Task: estimate the hybrid DFT (HSE06) result for the (010) surface of Ca2AgCu2 (C2/c) (8.4 Å film).
Answer: electron work function 3.10 eV

Q: What does WC give for monoclinic Cu2HgGeSSe3 (Cm, monoclinic)?
A: The theoretical energy gap is 0.00 eV.

Q: What does r2SCAN+D3(BJ) give for the (10-11) trigonal Cu2SnP2 surface (P-3m1, trigonal) (slab thickness = 11.8 Å)?
A: The electron work function is 4.52 eV.

Q: What does DFT (PBEsol) give for tetragonal Ce2TeSeF2 (P4mm, tetragonal)?
A: The density is 7.084 g/cm^3, the mean NN distance is 2.716 angstrom, the Te–neighbour distance averaged over the 13 closest atoms is 3.365 angstrom and the Se–neighbour distance averaged over the 13 closest atoms is 3.310 angstrom.

Q: What does vdW-DF-cx give for monoclinic K3HSe2O8 (C2/m, monoclinic)?
A: The theoretical energy gap is 3.03 eV.

Task: estimate the hybrid DFT (HSE06) result for the (001) tetragonal ordered Cd0.8Hg0.2O surface (I4/m, tetragonal) (slab thickness = 9.4 Å) (remark: doubtful).
Answer: theoretical Eg (direct) 0.761 eV

Task: estimate the DFT (PBEsol) result for a Ca-on-Ti substitution in 211 MAX phase Ti2AlC (on 1 of 16 sublattice sites).
Answer: D(E) averaged from about 0.4 eV below to about 0.4 eV above EF 0.485 states/eV per atom

Q: What does PBEsol+D3 give for a neutral As-site vacancy (site 3 of 4) in monoclinic Ga6AlAs4Sb3 (Cm, monoclinic) (vs. pure elements, 42 atoms/cell) (remark: doubtful: it includes the strain energy of another functional's geometry)?
A: The formation energy is 3.16 eV.

Q: What does PET-OMat-S (machine-learned potential) give for the (11-20) surface of Zn2STe (R3m) (4.0 Å film)?
A: The specific surface energy is 0.15 J/m².

Q: What does PET-OMat-S (machine-learned potential) give for a Br-on-Se substitution in a sheet of Zr2VSe6 (on 1 of 24 sublattice sites)?
A: The substitution energy E_sub is -0.82 eV.

Q: What does DFT (PBEsol) give for the (100) tetragonal ordered Ga0.4Al0.6As0.6Sb0.4 surface (I-4m2, tetragonal) (slab thickness = 8.3 Å)?
A: The ionization potential (IP) is 4.81 eV.

Task: estimate the HISS result for a (110)-oriented film of Ta2WCu (thickness ~9 Å, Ag replacing the outermost Cu atoms).
Answer: electron work function 5.11 eV

Q: What does DFT (PBEsol) give for the (001) orthorhombic BaMgS2 surface (Pnma, orthorhombic) (slab thickness = 20.7 Å)?
A: The theoretical Eg (direct) is 2.217 eV.

Task: estimate the WC result for CoPt2Pd (R-3m).
Answer: theoretical energy gap 0.00 eV

Q: What does DFT (PBEsol) give for the (110) tetragonal Mg2Y3In surface (P4/mmm, tetragonal) (slab thickness = 10.6 Å)?
A: The D(E) averaged from about 0.2 eV below to about 0.2 eV above EF is 1.248 states/eV per atom.

Task: estimate the DD-RSH-CAM+SOC result for trigonal ordered Ba0.5Sr0.5Ga2O4 (P-31m, trigonal).
Answer: theoretical widest gap in the density of states around EF 6.524 eV and theoretical energy gap between occupied and unoccupied states 6.524 eV

Q: What does ωB97X give for Cu2CdGeTe4 (Fmm2)?
A: The theoretical energy gap is 4.59 eV.

Task: estimate the hybrid DFT (HSE06) result for tetragonal Hf2Zr2O (P4/mmm, tetragonal).
Answer: D(E) averaged from about 0.4 eV below to about 0.4 eV above EF 0.544 states/eV per atom

Q: What does PBEsol+DMFT give for orthorhombic ordered CoTeCl0.5Br0.5 (Pmm2, orthorhombic)?
A: The maximum long-time d-shell magnetic moment in the paramagnetic phase is 0.236 μB and the maximum short-time (τ = 0) d-shell moment is 1.383 μB.

Q: What does TASK give for the (100) tetragonal MgScZr surface (P4/nmm, tetragonal) (slab thickness = 8.0 Å)?
A: The D(E) averaged from about 0.2 eV below to about 0.2 eV above EF is 1.033 states/eV per atom.

Q: What does rMS-RPBEl give for the (101) tetragonal ordered Sn0.2Ge0.8 surface (I41/a, tetragonal) (H-capped slab of thickness 9.9 Å) (remark: doubtful: it includes the strain energy of another functional's geometry)?
A: The surface formation energy with respect to the bulk and H2 molecules is 0.409 J/m².

Task: estimate the DFT (PBEsol) result for the (010) orthorhombic Mg8Au3Sn2 surface (Cmmm, orthorhombic) (slab thickness = 6.8 Å).
Answer: D(E) averaged from about 0.2 eV below to about 0.2 eV above EF 0.444 states/eV per atom

Task: estimate the DFT (PBEsol) result for the (100) monoclinic In6P5As surface (C2, monoclinic) (slab thickness = 18.8 Å).
Answer: theoretical Eg (direct) 0.789 eV

Q: What does LDA (VWN) give for the (11-20) surface of RaO (P63/mmc) (15.5 Å film) (remark: doubtful: it includes the strain energy of another functional's geometry)?
A: The specific surface energy is 0.63 J/m².

Q: What does AM05 give for Ca substituting for In in PdIn (Pm-3m) (1 in 16) (remark: doubtful: it includes the strain energy of another functional's geometry)?
A: The substitution energy E_sub is -0.47 eV.

Task: estimate the PBEsol+D3(BJ) result for a neutral N-site vacancy (site 2 of 4) in trigonal Ga6N4PAs (P3m1, trigonal) (vs. pure elements, 36 atoms/cell) (remark: doubtful: it includes the strain energy of another functional's geometry).
Answer: formation energy 3.34 eV

Task: estimate the hybrid DFT (HSE06) result for a (110)-oriented film of TiMo2 (film thickness ~11 Å).
Answer: theoretical energy gap 0.00 eV

Task: estimate the DFT (r2SCAN) result for the (001) surface of Ag3Te2 (P-421m) (10.2 Å film).
Answer: specific surface energy 0.26 J/m²

Task: estimate the DFT (r2SCAN) result for a neutral Rh vacancy (site 2 of 2) in Rh2Sb (Pnma) (24-atom cell).
Answer: D(E) averaged from about 0.4 eV below to about 0.4 eV above EF 0.598 states/eV per atom

Task: estimate the DFT (PBEsol) result for a Pt-on-Co substitution (next to 6 Fe and 2 Mn) in monoclinic MnFe5Co6 (C2/m, monoclinic) (on 1 of 12 sublattice sites).
Answer: unit-cell edge length a 6.929 angstrom, b-axis lattice constant 12.00 angstrom, cell length c 3.998 angstrom, doped-site bond distance d_avg, averaged over the 8 nearest neighbours 2.533 angstrom and change in average atomic volume 2.285 %

Q: What does r2SCAN-L give for monoclinic VP4 (C2/m, monoclinic)?
A: The theoretical energy gap is 0.00 eV.

Q: What does hybrid DFT (HSE06) give for the (10-10) surface of Mg2RuGa (P63/mmc) (14.9 Å film)?
A: The theoretical energy gap is 0.00 eV.